Simulation summary

r²SCAN+U predicts that AgCuO2 (P2/m, no. 10) has a calculated Eg of 0.00 eV.